Calculated properties

With HSE06 hybrid DFT, we obtain for the (001) facet of cubic MgTi4O8 (F-43m, no. 216) (t_film = 8.4 Å) a workfunction of 3.19 eV.
With rev-vdW-DF2, we obtain for orthorhombic Sr2HfS4 (Pbam, no. 55) a calculated minimum direct band gap of 1.536 eV.
With DFT (PBEsol), we obtain for the (110) facet of orthorhombic YPtGa4 (Cmcm, no. 63) (t_film = 12.2 Å) a density of states within about 0.2 eV of the Fermi energy of 0.393 states/eV per atom.
With MACE-MPA-0 (machine-learned potential), we obtain for the (110) facet of cubic HfRhCoGa (F-43m, no. 216) (t_film = 8.6 Å) a surface formation energy of 1.68 J/m^2.